DFT results

According to DD-PBE0 on HSE06 geometries, Al on Zr's site next to Ta on Zr's site in monoclinic ZrO2 (P21/c) (charge +1, spin 1/2, about C1 symmetry, nucleus: Ta with 7 O at 1.95 to 2.26 Å, part of the defect, 4.04 Å from the atom with the most spin) (remark: transition-metal guests' couplings missed their lab check; a lower, rearranged state exists; the PAW potential made test molecules' isotropic parts too large; the isotropic part lacks core polarization) has an isotropic ¹⁸¹Ta hyperfine coupling a of 0.86 MHz.
According to HSE06 hybrid DFT, a pair made of scandium replacing hafnium and tantalum replacing hafnium (Sc_Hf–Ta_Hf) in HfZrO4 (HZO) (Pc) (polar orthorhombic phase, Hf and Zr in alternate (001) planes, charge -1, spin 1/2, about C1 symmetry, nucleus: Ta with 7 O at 2.04 to 2.28 Å, part of the defect and with the most spin) (remark: transition-metal guests' couplings missed their lab check; much of the isotropic part may be the PAW potential's error; the PAW potential made test molecules' isotropic parts too large; the orbital term is left out, and may be large; the isotropic part lacks core polarization; in a test radical the isotropic part was over 25% off the all-electron value) has an isotropic ¹⁸¹Ta hyperfine coupling a of -466 MHz.
According to DD-PBE0 on HSE06 geometries, N on O's site next to Ta on Hf's site in monoclinic HfO2 (P21/c) (charge +1, spin 1/2, on the O site with 3 Hf at a mean 2.08 Å, about C1 symmetry, nucleus: Ta with 6 O at 1.94 to 2.17 Å and 1 N at 2.02 Å, part of the defect, 2.02 Å from the atom with the most spin) (remark: transition-metal guests' couplings missed their lab check; this charge is never the stable one; the PAW potential made test molecules' isotropic parts too large; the isotropic part lacks core polarization) has an isotropic ¹⁸¹Ta hyperfine coupling a of -72.1 MHz.